r2SCAN meta-GGA predicts that HgBeSe2 (Pna21) has a highest-frequency Be NQR line of 0.029 MHz. r2SCAN+SOC predicts that n-type conduction in BaGa2Se2S2 (Cccm) has a largest ratio of power factor to scattering time at room temperature of 3.3 ×10¹⁰ W/(m K² s). r2SCAN meta-GGA predicts that Hf2Bi (I4/mmm) has a convex hull distance ΔE_hull of 41 meV per atom, a cohesive energy of 5.17 eV/atom, a DOS at the Fermi level of 0.62 per eV per atom, a bare Sommerfeld coefficient of 4.38 mJ/(mol K²), a theoretical density of 13.73 g/cc and a formation energy with SOC of -0.141 eV/atom. r2SCAN+rVV10 gives CsPrHgSe3 (Cmcm) a magnitude of CQ(Hg) of 180 MHz and a highest-frequency Hg NQR line of 90.9 MHz. r2SCAN+rVV10 gives Rb3U2S7 (C2/m) an enthalpy of formation of -1.5 eV/atom. HSE06 hybrid DFT gives CsCr2TiO8 (C2/m) a largest unsigned sphere-projected magnetic moment among chromium sites of 0.69 μB and a largest unsigned sphere-projected magnetic moment among titanium sites of 0.12 μB. r2SCAN+rVV10 gives the 197Au Mössbauer effect in PtAu2F6 (P21/c) a quadrupole splitting (QS) at the Au site of 0.86 mm/s, an Au-site Vzz of 7.68 ×10²¹ V/m² and an Au quadrupolar asymmetry parameter ηQ of 0.61. HSE06 hybrid DFT gives Cs3HfF8 (I-42m) a computed band-gap energy of 0.2 eV. r2SCAN meta-GGA gives Sr8RhAu2In (P2/m) a Rh quadrupolar asymmetry parameter ηQ of 0.02, an Au-site Vzz of 6.01 ×10²¹ V/m², an Au quadrupolar asymmetry parameter ηQ of 0.17, a magnitude of CQ(Au) of 79.5 MHz and a highest-frequency Au NQR line of 39.9 MHz. r2SCAN meta-GGA gives a neutral Mn vacancy in ZnMn2S4 (Fd-3m) (Mn-rich) a formation energy of the unrelaxed defect of 4.19 eV. r2SCAN with HSE06 band edges predicts that a substitutional Mo impurity at the vanadium site in Sr2BiV3O11 (P-1) (Wyckoff position 2i (0.14, 0.11, 0.84), at the chemical potential limit that most favours the defect) (remark: further charges may be stable) has an E_f(q = +1, EF = E_VBM) of -2.12 eV. r2SCAN with HSE06's shift predicts that amorphous Sb53Se47 (remark: a learned potential made the glass; this method failed a lab check: Tauc gap, between like materials) has a computed Tauc optical gap of 0.811 eV.